Q: What does r2SCAN give for beta-Si3N4 ([0001], [11-20] shear strain component = +3.38%)?
A: The calculated band-gap energy is 4.99 eV.
When unstrained Si3N4 (amorphous) is measured, the band gap is 5.0 eV (stoichiometric).

Task: estimate the PBEsol result for the indium aluminum gallium oxide InAl2GaO6 (Cm).
Answer: aggregate compressional wave velocity VP 6.988 km s⁻¹, polycrystalline transverse sound velocity 3.626 km s⁻¹ and elastic-constant Debye temperature TD 546.3 K

Q: What does CHGNet 0.3.0 (machine-learned potential) give for the Ca-Co-Au compound Ca2Co3Au (R-3m) (under biaxial strain of +2% in the (10-10) plane, other dimensions fixed)?
A: The frequency of the lowest Γ-point optical mode (negative values denote imaginary frequencies) is -119.3 1/cm.

Task: estimate the SevenNet-0 (machine-learned potential) result for AlP (P42/mnm) (+1% biaxial strain in the (100) plane).
Answer: volume 21.4 Å³ per atom